Calculated properties

rhombohedral NiSnO₃ in No. 161 by r²SCAN+U => calculated band gap 2.05 eV
triclinic Ba₇MgGe₈O₂₄ in No. 1 by HSE => calculated band gap 5.24 eV
orthorhombic Cd₃BeS₄ in No. 31 by r²SCAN+rVV10 => calculated band gap 2.17 eV
orthorhombic LiBiSiO₄ in No. 33 by DD-r²SCANH with spin-orbit coupling => calculated band gap 5.08 eV
orthorhombic Cu₈Cd₃PdSn₄Te₈Se₈ in No. 44 by HSE => calculated band gap 0.00 eV
monoclinic AgZnInTe₃ in No. 8 by TASK => calculated band gap 1.05 eV
triclinic Sc₂₄CrSe₂₄S₂₃ in No. 1 by HSE => calculated band gap 0.00 eV
MoAl15C8 in P3m1 by HSE => calculated band gap 0.00 eV
orthorhombic Li₂MgCl₄ in No. 74 by evGW0 => calculated band gap 9.14 eV
hexagonal BiInO₂ in No. 194 by HSE => calculated band gap 0.00 eV
orthorhombic SrGe₂ by HSE => calculated band gap 0.73 eV
Ca3Pd2Pb2 in Pbcm by HSE => calculated band gap 0.00 eV